Formula & Symmetry & Case & Functional & E$_{surf}$ [J/m^2] \\
\hline
ordered Cd$_{0.6}$Zn$_{0.4}$S$_{0.4}$Te$_{0.6}$ & Imm2 & (100) surface, d$_{slab}$ = 8.6 Å & DFT-PBEsol & 0.30 \\